Calculated properties

Within r2SCAN, orthorhombic WMoRhPt (No. 47) is found to have a volume of 14.9 Å³ per atom. Sn3SiGe4 (Cm) (-3% uniaxial strain along [001]) was studied in HSE06, where its density of states within about 0.2 eV of the Fermi level equals 0.030 states/eV per atom, its energy relative to the unstrained cell equals 6.965 meV/atom and its uniaxial stress, positive in tension equals -2.705 GPa. Within HSE06, orthorhombic CaZr₂TeO₈ (No. 65) is found to have a lattice constant a of 6.743 Å, a lattice constant b of 6.876 Å, a lattice constant c of 6.586 Å, a density of 5.200 g/cm³, a mean distance to the nearest neighbour of 1.980 Å and a shortest distance from Te to its first shell of neighbours of 1.907 Å. Within HSE06, orthorhombic Rb₂TlI₃ (No. 71) (biaxial ε∥ = +1.5%, (001) plane) is found to have a calculated band gap of 4.19 eV. cubic Hf₃SnO₈ (No. 215) was studied in LDA, where its mean electronic relative permittivity equals 5.143, its long-wavelength refractive index (mean over directions) equals 2.268 and its birefringence (extraordinary less ordinary index) equals 0.000. Within r2SCAN, orthorhombic Ti₂ZnAl₃ (No. 65) is found to have an electron-phonon coupling constant λ of 0.223 and an electrons' mean free path at 300 K of 10.40 nm. Within PBEsol, monoclinic BiAsTe₃ (No. 11) (remark: doubtful) is found to have a static permittivity of 81.2. monoclinic Y₆Zn₄GaSn (No. 12) was studied in PET-OMAD-S (machine-learned potential), where its shear modulus (Hill average) equals 31.58 GPa, its Young's modulus (Hill average) equals 81.07 GPa, its Poisson's ratio (Hill average) equals 0.283, its longitudinal speed of sound in a polycrystal equals 4.153 km/s, its transverse speed of sound in a polycrystal equals 2.283 km/s and its elastic Debye temperature equals 268.5 K. tetragonal MoNiGe₂ (No. 99) was studied in r2SCAN, where its volume equals 15.4 Å³ per atom. Within WC, hexagonal RbKSc₂S₄ (No. 187) is found to have a mean electron mass of 0.66 electron masses. Within PBEsol, tetragonal BaZn₂GaGe (No. 119) (at the lattice parameters of BaAu₂GaGe) is found to have a resistivity times mean free path, ρλ (along c) of 20.27 10⁻¹⁶ Ω m². Within PBEsol, Mg2Cd3ZnO6 (C2) is found to have a bulk modulus of 91 GPa.